First-principles data

alpha-Al2O3 in #167, defect pair of a Ge atom occupying an Al lattice site and a Zr atom occupying an Al lattice site, charge state +1, total spin 1/2, approximate point group C3 by r2SCAN on HSE06 geometries (remark: this charge is never the stable one) → N↑ − N↓ summed over all Al atoms 0.02 electrons, N↑ − N↓ summed over all Ge atoms 0.37 electrons, N↑ − N↓ summed over all O atoms 0.56 electrons, N↑ − N↓ summed over all Zr atoms 0.06 electrons
bare Ir(111), C atom (bonded to 2 H and 2 C; one of 5 alike) of intact adsorbed (1,5-cyclooctadiene)(ethylcyclopentadienyl)iridium, coverage 0.63 per nm² by r2SCAN on r2SCAN+rVV10 geometries (remark: partly dissociated, with a bond stretched by over 18%) → ground-state Bader charge of C 0.02 e, q_Bader(C) with the core hole (hole charge included) -1.07 e, gain in QTAIM electron population of the adsorbate due to the core hole (exaggerates the charge transfer) 0.64, range (max − min) of C 1s shifts over like atoms in the initial-state approximation 0.26 eV
adlayer of AlCl on Al/Cu-terminated η2-CuAl(001) (axes b < c < a), lateral cell area: 1.23 nm² by rev-vdW-DF2 (remark: not checked against measurements) → integral adsorption energy per adsorbate at 0.8 nm⁻² (negative if bound) -1.90 eV, integral adsorption energy per adsorbate at 1.6 nm⁻² (negative if bound) -2.03 eV, integral adsorption energy per adsorbate at 2.4 nm⁻² (negative if bound) -2.04 eV, integral adsorption energy per adsorbate at 3.2 nm⁻² (negative if bound) -2.06 eV, integral adsorption energy per adsorbate at 4.1 nm⁻² (negative if bound) -2.07 eV, integral adsorption energy per adsorbate at 5.7 nm⁻² (negative if bound) -2.05 eV
clean Si0.5Ge0.5(100)-p(2×2) with buckled dimers, Ru atom (bonded to 8 C, and to Si and Ge of the surface) of intact adsorbed RuCp2, surface coverage 0.82 nm⁻² by PBEsol ΔSCF on r2SCAN+rVV10 geometries (remark: not checked against measurements; one random arrangement of the alloy; partly dissociated, with a bond stretched by over 18%; less sure for a transition metal in a compound) → core-level Ru 3d5/2 binding-energy shift (relative to Ru bonded to 10 C in gaseous RuCp2) -0.41 eV